Calculated properties

SrMg₁₄NiO₁₆ (Pmmm, no. 47) was studied in r²SCAN+U, where its mean Bader charge (Sr) equals 1.46 e, its mean Bader charge (Mg) equals 1.74 e, its mean Bader charge (Ni) equals 1.24 e and its mean Bader charge (O) equals -1.70 e.

YbPdGa₂ (Cmcm, no. 63) was studied in DFT-r2SCAN, where its mean Bader charge (Yb) equals 1.41 e, its mean Bader charge (Pd) equals -1.08 e and its mean Bader charge (Ga) equals -0.16 e.

Within r²SCAN+rVV10, CaBi₂Cu₂O₄Te₂ (I4/mmm, no. 139) is found to have a mean Bader charge (Ca) of 1.62 e, a mean Bader charge (Bi) of 1.78 e, a mean Bader charge (Cu) of 0.20 e, a mean Bader charge (O) of -1.25 e and a mean Bader charge (Te) of -0.29 e.

Hf₂Rh₅GaB₂ (P4/mbm, no. 127) was studied in DFT-r2SCAN, where its mean Bader charge (Hf) equals 1.84 e, its mean Bader charge (Rh) equals -0.73 e, its mean Bader charge (Ga) equals 0.41 e and its mean Bader charge (B) equals -0.22 e.

Within r²SCAN+rVV10, Cs₂TlBiCl₆ (P2₁/c, no. 14) is found to have a mean Bader charge (Cs) of 0.88 e, a mean Bader charge (Tl) of 0.75 e, a mean Bader charge (Bi) of 1.74 e and a mean Bader charge (Cl) of -0.71 e.

Pr2SnS5 (Pbam) was studied in DFT-r2SCAN, where its mean Bader charge (Pr) equals 1.98 e, its mean Bader charge (Sn) equals 1.68 e and its mean Bader charge (S) equals -1.13 e.

InGa₃Se₄ (P6₃mc, no. 186) was studied in r²SCAN+rVV10, where its mean Bader charge (In) equals 0.78 e, its mean Bader charge (Ga) equals 0.72 e and its mean Bader charge (Se) equals -0.74 e.

IrP₃O₉ (Cc, no. 9) was studied in DFT-r2SCAN, where its mean Bader charge (Ir) equals 1.70 e, its mean Bader charge (P) equals 3.90 e and its mean Bader charge (O) equals -1.49 e.

MgCoF₄ (I4₁md, no. 109) was studied in r²SCAN+U, where its mean Bader charge (Mg) equals 1.80 e, its mean Bader charge (Co) equals 1.56 e and its mean Bader charge (F) equals -0.84 e.

Within DFT-r2SCAN, matlockite-type SrClF (P4/nmm) is found to have a mean Bader charge (Sr) of 1.68 e, a mean Bader charge (Cl) of -0.82 e and a mean Bader charge (F) of -0.86 e.

Within r²SCAN+rVV10, Rb₅GeP₃ (Pnma, no. 62) is found to have a mean Bader charge (Rb) of 0.74 e, a mean Bader charge (Ge) of 0.38 e and a mean Bader charge (P) of -1.36 e.

CrO3 (C2/c) was studied in r²SCAN+rVV10, where its mean Bader charge (Cr) equals 2.19 e and its mean Bader charge (O) equals -0.73 e.